Simulation summary

[PBEsol+U+V] MnSiAs2O6 (space group P-1), element: Mn: mean linear-response U = 6.92 eV, mean extended Hubbard parameter V for metal–ligand pairs (linear response) = 1.20 eV, d character of the VBM (PBEsol+U+V) = 6 %
[PBEsol+U+V] BiRuO5 (space group P1), element: Ru: mean linear-response U = 6.15 eV, mean extended Hubbard parameter V for metal–ligand pairs (linear response) = 1.57 eV, d character of the VBM (PBEsol+U+V) = 21 %
[PBEsol+U+V] Ta2MoO8 (space group Cmcm), element: Mo: mean linear-response U = 5.51 eV, mean extended Hubbard parameter V for metal–ligand pairs (linear response) = 1.65 eV, d character of the VBM (PBEsol+U+V) = 1 %
[PBEsol+U+V] Sr3Ca3CuNi4O15 (space group P1), element: Ni: mean linear-response U = 9.51 eV, mean extended Hubbard parameter V for metal–ligand pairs (linear response) = 1.22 eV, d character of the VBM (PBEsol+U+V) = 5 %